{"compound": "Ge on Ti's site in amorphous Ti38B25N37", "system": "mean over sites", "method": "PBEsol on r2SCAN geometries", "remark": "not checked against measurements; a learned potential made the glass; other atoms move most in some hops; some hops don't start from their lowest state; sites were chosen for an easy hop of the host's atom", "barrier to hop into a neighbouring Ti vacancy [eV]": 0.48, "activation energy of the vacancy hop relative to Ti's own (barrier difference less binding) [eV]": -0.79}
{"compound": "Y substituted at the Ti position in non-crystalline TiB2", "system": "averaged over sites", "method": "r2SCAN", "remark": "not checked against measurements; a learned potential made the glass; some hops end in hardly any well; sites were chosen for an easy hop of the host's atom", "barrier to hop into a neighbouring Ti vacancy [eV]": 1.07}